formula, space group, case, theory, result
ullmannite-type IrBiTe, -, "(001) slab, 16.3-Å-thick slab", TASK, calculated Eg (direct) 0.591 eV
Cu1 Ge1 Hf1 Si1, P4/nmm, -, hybrid DFT (HSE06), electronic DOS in a window of about ±0.2 eV centered on the Fermi energy 0.254 states/eV per atom